β-Si3N4, Ta-on-Si substitution, M_tot = 1 μ_B at q = -2, M_tot = 0 μ_B at q = -3
functional: DD-r²SCAN
remark: one vibration describes it poorly; such values missed their lab check
Huang–Rhys S of the final charge state -2 after a vertical transition at the geometry of charge state -3: 32
effective phonon energy ħΩ in charge state -2, along the -2/-3 configuration coordinate: 50 meV
Huang–Rhys S of the final charge state -3 after a vertical transition at the geometry of charge state -2: 31
effective phonon energy ħΩ in charge state -3, along the -2/-3 configuration coordinate: 42 meV
luminescence band width at 0 K for capture of a hole by the defect with charge -3: 0.44 eV

α-quartz SiO2 (space group P3221), Pt on Si's site, net spin 1 μB at charge -3 and 0 μB at charge -4
functional: DD-r²SCAN
remark: one charge is never the lowest (negative U); an unsure charge correction; one vibration describes it poorly; such values missed their lab check
Huang–Rhys S of the final charge state -3 after a vertical transition at the geometry of charge state -4: 43
effective phonon energy ħΩ in charge state -3, along the -3/-4 configuration coordinate: 30 meV
Huang–Rhys S of the final charge state -4 after a vertical transition at the geometry of charge state -3: 61
effective phonon energy ħΩ in charge state -4, along the -3/-4 configuration coordinate: 19 meV
luminescence band width at 0 K for capture of a hole by the defect with charge -4: 0.57 eV

monoclinic HfO2 (space group P21/c), Au on Hf's site, net spin 1 μB at charge -2 and 0 μB at charge -3
functional: HISS
remark: it has rearranged away from the named sites; one vibration describes it poorly; such values missed their lab check
Huang–Rhys S of the final charge state -2 after a vertical transition at the geometry of charge state -3: 110
effective phonon energy ħΩ in charge state -2, along the -2/-3 configuration coordinate: 20 meV
Huang–Rhys S of the final charge state -3 after a vertical transition at the geometry of charge state -2: 86
effective phonon energy ħΩ in charge state -3, along the -2/-3 configuration coordinate: 17 meV
PL FWHM (0 K, electron capture, initial charge -2): 0.38 eV

InGaZnO4 (space group P2/m, #10), Se-on-O substitution, cation-ordered structure, O site coordinated by 2 Ga + 2 Zn (mean distance 2.03 Å), total magnetic moment 0 μB for q = +2 and 1 μB for q = +1
functional: DD-r²SCAN
remark: one charge is never the lowest (negative U); one vibration describes it poorly; from an extrapolated curve; such values missed their lab check
Huang–Rhys S of the final charge state +1 after a vertical transition at the geometry of charge state +2: 130